r²SCAN+rVV10 predicts that Cr2Se2BrCl (Pmm2, no. 25) has a CBM effective mass of 0.61 m₀.
HSE06 predicts that cubic barium zirconium oxide (Pm-3m, no. 221) has a theoretical minimum direct energy gap of 4.97 eV. Experiment gives BaZrO3 (Pm-3m) a smallest direct gap of 5.3 eV (cubic perovskite, Gamma-Gamma).
PBEsol gives CaRhSn2 (Cmcm) an electron–phonon coupling constant times mean square phonon energy of 63 meV² and an ω_ln of 12.7 meV.
r2SCAN predicts that Li2Ni2Si (I41/amd) has a volumetric mass density of 4.16 g/cc, an E_coh of 3.43 eV per atom and a total DOS at the Fermi energy of 0.477 per eV per atom.